Simulation summary

As16S17 (P1), (01-1) surface | r2SCAN+rVV10 | surface energy 0.18 J m⁻²
Pd-Au compound Pd7Au3 (C2/m), (310) surface | r²SCAN | surface energy 1.52 J m⁻²
chromium oxide (Cr8O21) (P-1), (012) surface | r2SCAN+U | surface energy 0.23 J m⁻²
Mn-Ga-Al compound MnGaAl (Amm2), (102) surface | r²SCAN | surface energy 1.42 J m⁻²
Ge3SiTe4 (Pm-3m), (110) surface | r2SCAN+rVV10 | surface energy 0.45 J m⁻²
Tl2HgSiSe4 (I-42m), (310) surface | r²SCAN | surface energy 0.21 J m⁻²
Mg2P2Se6 (R-3), (0001) surface | r2SCAN+rVV10 | surface energy 0.13 J m⁻²
niobium cobalt silicide (Nb4CoSi) (P4/mcc), (102) surface, non-spin-polarized | GGA-PBEsol | surface energy 2.80 J m⁻²
ScMn2BC (Cmcm), (100) surface | r²SCAN | surface energy 2.63 J m⁻²
mercury cadmium sulfide (Hg3CdS4) (I-42m), (001) surface | r2SCAN+rVV10 | surface energy 0.32 J m⁻²
lithium iridium silicide (LiIr2Si) (Fm-3m), (331) surface | r²SCAN | surface energy 2.36 J m⁻²
rubidium telluride (Rb2Te5) (C2/m), (110) surface | r2SCAN+rVV10 | surface energy 0.23 J m⁻²
ZnAlSbTe (Pmm2), (001) surface | r2SCAN+rVV10 (remark: may be polar) | surface energy 0.66 J m⁻²
KZnP (P63/mmc), (0001) surface | r²SCAN | surface energy 0.52 J m⁻²
titanium rhenium silicide (TiReSi) (P-62m), (10-10) surface | r²SCAN | surface energy 3.06 J m⁻²
gadolinium magnesium antimonide (GdMg5Sb4) (P-3m1), (10-11) surface | r²SCAN (remark: perhaps lowered by a distortion) | surface energy 0.54 J m⁻²
potassium sodium selenide (KNaSe3) (Cmc2_1), (110) surface | r²SCAN | surface energy 0.25 J m⁻²
holmium indium sulfide (Ho4InS2) (Cmcm), (023) surface | r2SCAN+rVV10 | surface energy 1.22 J m⁻²
strontium zinc phosphide (SrZn2P2) (P-3m1), (0001) surface | r²SCAN | surface energy 0.58 J m⁻²
Th-Pd compound ThPd3 (Pm-3m), (111) surface | r²SCAN | surface energy 1.10 J m⁻²
TiW7 (P4/mmm), (001) surface | r²SCAN | surface energy 4.02 J m⁻²
half-Heusler FeTiTe, (100) surface, non-spin-polarized | r²SCAN | surface energy 1.94 J m⁻²
monoclinic NaSbS2, (110) surface | r2SCAN+rVV10 | surface energy 0.34 J m⁻²
Th3GeSi (Cmmm), (120) surface | r²SCAN | surface energy 1.37 J m⁻²